compound  space group  case  method  remark  result
SiO2(101) (α-cristobalite, 4.9 single silanols/nm²)  -  band of the Zr-N stretch of N bonded to two C and Zr (mixed with the skeletal bend at N bonded to two C and Zr; the lower in wavenumber of 2 such; one mode per cell) at the reacting site after the step O-SiMe3* + ZrCp(NMe2)3 → O-Zr(C5H5)(NMe2)2* + SiMe3(NMe2) (earlier: SiMe3(NMe2) binds at O-H and loses NMe2 as HNMe2), 1.6 nm² surface cell  rev-vdW-DF2  such values missed their lab check in r2SCAN+rVV10; the product may have lower forms  vibrational frequency in the harmonic approximation 479 1/cm
nitrogen dangling bond with three Ga neighbours plus an added F atom, near the interface of an Al2O3 on GaN(0001) stack  -  N-face GaN(000-1)/Al2O3, interface no. 2, 1.3 Å on the GaN side  HISS  one site in one model; the site was built around H, so may be tight; a lower structure may be missing; the passivant doesn't stay bonded at the defect; the defect moves or rebonds away from this site; not checked against measurements  E_bind of F (isolated-atom reference, positive = stable against loss of the atom), same charge -1 with and without the atom 2.67 eV; E_bind(F) (isolated-atom reference, exothermic positive, EF at midgap of GaN) 2.67 eV
shorted metal-ferroelectric-metal structure of Pca2_1 Hf0.5Zr0.5O2(111) with Ru(0001) as top and bottom electrodes  -  6 cation planes thick, ordered alloy, hcp Ru strained to fit the film, abrupt single-domain model, polarization counted from cubic fluorite, with Zr in place of all the outermost cations at its top interface, at the top electrode  PBEsol on r²SCAN+rVV10 geometries  the same calculation in r2SCAN+rVV10 missed its lab check; includes any change in the interface's bonding  ΔφBn on switching P from pointing toward the electrode to pointing away from it -0.25 eV
the aqueous cleavage of the Si-N bond of Si(OSiH3)(NH2)2-NHSiH3 (a cluster model of silicon oxynitride) by HF with HCl  -  3 further explicit waters, etchant at 1 mol/L, its parts already together, associative path  LC-ωPBE-D3(BJ)/SMD//B3LYP-D4  this method missed its lab check; probably overstates the barrier, as another protonated group would leave first; ωB97M-V's Si-N barriers are far below those from measured etch rates  Gibbs free energy barrier at 25 °C (largest rise from the reactants or any preceding minimum) 37.2 kJ mol⁻¹; log10 of the reaction rate per bond in 1/s from the Eyring equation at 25 °C with the preassociated etchant complex at 1 M 6.3
clean GaN(10-10) slab  -  C atom (in C6H18HfN3; bonded to 3 H and N; one of 6 alike) of the adsorbed product of the step Hf(NMe2)4 → Hf(NMe2)3* + NMe2*, θ = 1.01 nm⁻²  PBEsol ΔSCF on r²SCAN+rVV10 geometries  not checked against measurements; the product may have lower forms  C 1s core-level shift (CLS) vs. C bonded to 3 H and N in gas-phase TDMAH, averaged over 8 such atoms 0.43 eV
gaseous Al(CH2tBu)Cl2  -  name: dichloro(neopentyl)aluminium  CCSD(T)//ωB97X-D3(BJ)  not checked against measurements  adiabatic electron affinity Eea 0.88 eV; anion vertical electron detachment energy (VEDE) 1.95 eV
single tantalum adatom on iridium (111) subjected to 3% in-plane biaxial compression  -  -  DFT (PBEsol)  the same calculation in r2SCAN+rVV10 missed its lab check on metal adatoms  adatom binding energy relative to the free atom (negative = bound) -8.342 eV
Co at the coincidence interface of Mo(110) with Si-terminated 3C-SiC(111)  -  one solute atom per 0.84 nm², matched at 6:5 surface cells, rotated by 19.5°, SiC strained by 2.3% and 0.2%  DFT (r2SCAN)  not checked against measurements; an idealized interface, with no sites tried inside the SiC  solute segregation energy to the free Mo fracture surface relative to a substitutional site in bulk Mo (negative if bound) -0.76 eV
otherwise clean InP(111)A-2×2  -  reaction AsH2C(CH3)3(g) + CH3* → AsHC(CH3)3* + CH4(g) (exchange with a surface group; the molecule's H atom bonds to the surface group's C atom, and the rest of the molecule stays on the surface) at a surface In atom, H bonded to a neighbouring P, A = 1.80 nm² per cell  transition-state theory on r²SCAN+rVV10  not checked against measurements  log10 k (s⁻¹) for barrier crossing from the adsorbed state, 400 °C 5.9; log10 k (s⁻¹) for barrier crossing from the adsorbed state, 550 °C 7.1; log10 k (s⁻¹) for barrier crossing from the adsorbed state, 700 °C 7.9
zincblende GaSb  F-43m  iodine dopant on an antimony site  DD-RSH-CAM  an unsure finite-size correction; spin-orbit coupling matters here, and is left out; a charge may not be stable  (0/-2) thermodynamic transition level above the valence band edge 0.88 eV; (0/-2) thermodynamic transition level below the conduction band edge 0.13 eV
MgO  Fm-3m  B on Mg's site next to a vacancy of O, charge 0, spin 1/2, about Cs symmetry, nucleus: B with 2 O at 1.50 Å and 3 Mg at 2.48 to 2.51 Å, part of the defect and with the most spin  PBEsol on HSE06 geometries  -  ¹¹B Fermi contact term A_iso 572 MHz; ¹¹B anisotropic hyperfine constant b (A∥ = a + 2b) 26.8 MHz; ¹¹B quadrupolar coupling constant CQ -1.47 MHz; spin density integrated over the atom's Voronoi cell 0.500 electrons
anatase (TiO2)  -  cobalt dopant on a titanium site, charge +2, spin 3/2, about C1 symmetry, nucleus: Co with 6 O at 1.76 to 1.93 Å, part of the defect and with the most spin  PBEsol on HSE06 geometries  a lower, rearranged state exists; another electronic state than HSE06's  spin density integrated over the atom's Voronoi cell 1.125 electrons
perovskite cell of 8 BaTiO3 units with co-substitution of 1 Ba by Ca and 1 Ti by Hf  -  space group R3m, single quasi-random configuration, relaxed stress-free cell  r²SCAN+rVV10  not checked against measurements  normalized projection of the VBM onto O atoms 0.99; titanium character of the conduction-band-edge states 0.88; oxygen character of the conduction-band-edge states 0.10
B2H6 adsorbed on amorphous HfO2 with 6.7 F per nm²  -  coverage 0.84 per nm², intact  ωB97M-V//r²SCAN+rVV10  not checked against measurements; one small patch, and a learned potential made the glass; the surface is metastable, as it has a lower form  adsorption energy, negative when adsorption is favourable -0.60 eV
reaction [CrO2(OH)2] + H3PO4 ⇌ [CrO3(H3PO4)] + H2O in aqueous solution  -  ligand, in any protonation state: phosphate  ωB97M-V/C-PCM//B3LYP-D4 with no outer waters  not checked against measurements, and ωB97M-V/SMD's mean absolute error on binding constants is 9.3 log units  log K at 25 °C -1.8
diamond(100)-(2×1), with one H on each dimer atom, after replacing 4.0 H per nm² by F  -  removal of one surface atom as CF(g), 1.01 nm² supercell  HSE06//r²SCAN+rVV10  not checked against measurements; an upper bound  lowest removal energy found among the sites, with any ligands supplied by the surface 9.49 eV
amorphous In-Ga-Zn-O (In:Ga:Zn = 2:1:3)  -  O atom (bonded to 1 In and 2 Zn; 2.86 Å from the defect) at interstitial H (charge -1; as H on metal; nearest metals Zn at 1.7 Å, In at 1.8 Å, Zn at 2.7 Å, Zn at 2.8 Å and Zn at 3.0 Å)  DFT (r2SCAN)  not checked against measurements; a learned potential made the glass; usually not the lowest form at this charge; includes a lasting rearrangement of the glass; without the cell's charged background, about 0.2 eV higher per unit of positive charge; with the core hole its sign may differ  initial-state contribution to the O 1s binding energy shift from the average over O atoms in the defect-free film -0.55 eV; initial-state O 1s core-level binding energy shift relative to the same atom in the defect-free structure -0.22 eV
pristine (100) facet of TiN  -  one impact of a neutral 15 eV Ar atom, along the normal, targeting a point 0.1 Å from the highest Ti, on a line 0.10 Å from Ti 0.2 Å under the top and 0.10 Å from N 2.2 Å under the top, slab at 0 K, depths under the host's highest atom (negative = above)  r²SCAN molecular dynamics  one trajectory, not a mean  ΔE_pot at 194.4 fs 6.34 eV
the transition state of the gas-phase ligand exchange Ti(CH3)Cl3 + Al(C2H5)3 → Ti(C2H5)Cl3 + Al(C2H5)2(CH3)  -  singlet path, step 2 of 2  ωB97X-D3(BJ)  -  imaginary frequency ν‡ (absolute value) 95 1/cm; sum of Hirshfeld charges on the atoms of the first reactant -0.10 e
gas-phase reaction Ru(TMM)(CO)2 + SiHCl3 → RuH(SiCl3)(TMM)(CO)2  -  tmm: trimethylenemethane  r²SCAN-D4//ωB97X-D3(BJ)  the same calculation in ωB97M-V missed its lab check on transition metals' reaction enthalpies; a species has a lower, rearranged form; the bond is only partly broken in the product  ΔHr(T = 298 K) -123.5 kJ mol⁻¹
amorphous In-Ga-Zn-O (In:Ga:Zn = 1:4:1)  -  Ga atom (bonded to 4 O and 1 H; to 4 O without the defect; 2.12 Å from the defect) at interstitial H (charge -1; as H on metal; nearest metals Ga at 1.6 Å, Ga at 2.1 Å, In at 3.1 Å, Ga at 3.3 Å and Ga at 3.4 Å)  HSE06 on r²SCAN geometries  such values missed their lab check; a learned potential made the glass; usually not the lowest form at this charge; includes a lasting rearrangement of the glass  NQCC C_Q for Ga-71 24.8 MHz
Si2H6 adsorption complex on clean Al(111)  -  molecular adsorption, coverage 0.91 nm⁻²  r²SCAN+rVV10  some Bader basins are ill defined  net Bader charge of the adsorbate -0.06 e
(NH2 + H)/AlN(10-10) at full coverage (one NH2 atop each surface Al, one H atop each surface N)  -  band of the rock of NH2 bonded to Al (6 modes per cell) at the reacting site before the step N-H* + HfCl4 → N-HfCl3* + HCl, 0.9 nm² surface cell  DFT (PBEsol)  not checked against measurements  surface-normal component of the infrared intensity per cell 91 km/mol
solid Ni(tBu-dad)2  -  molecular crystal, space group P21/c  r²SCAN+rVV10//rev-vdW-DF2  the same calculation in rev-vdW-DF2 missed its lab check on differences between like compounds; melting and decomposition are ignored  log10 of the vapor pressure in Pa at 25 °C -6.0; log10 of the vapor pressure in Pa at 125 °C -0.3; log10 of the vapor pressure in Pa at 175 °C 1.6; log10 of the vapor pressure in Pa at 225 °C 3.1; temperature for a sublimation pressure of 1 Torr 465 K